| Crystal | Symmetry | Theory | Result |
|---|---|---|---|
| Li7SbO6 | P1 | HSE06 | theoretical least direct gap 5.67 eV; theoretical band gap with spin-orbit coupling 5.63 eV; theoretical least direct gap with spin-orbit coupling 5.67 eV |
| Na2SeF6 | P-31m | HSE06 | theoretical least direct gap 5.69 eV; theoretical band gap with spin-orbit coupling 5.63 eV |
| chromium selenide bromide | P3m1 | HSE06 | theoretical least direct gap 2.52 eV |
| ZnScInTe3 | Pnma | HSE06 | theoretical least direct gap 1.33 eV; theoretical band gap with spin-orbit coupling 1.00 eV; theoretical least direct gap with spin-orbit coupling 1.23 eV |
| K2Mg2Nb4O13 | C2/m | HSE06 | theoretical least direct gap 4.71 eV; theoretical band gap with spin-orbit coupling 4.48 eV |
| AgSb5O13 | Cmcm | HSE06 | theoretical least direct gap 2.17 eV; theoretical band gap with spin-orbit coupling 2.06 eV; theoretical least direct gap with spin-orbit coupling 2.07 eV |
| CuPdSbSe3 | P212121 | HSE06 | theoretical least direct gap 1.10 eV; theoretical band gap with spin-orbit coupling 1.02 eV; theoretical least direct gap with spin-orbit coupling 1.04 eV |
| NaBa2ReO6 | Fm-3m | HSE06 | theoretical least direct gap 3.35 eV; theoretical band gap with spin-orbit coupling 3.28 eV; theoretical least direct gap with spin-orbit coupling 3.33 eV |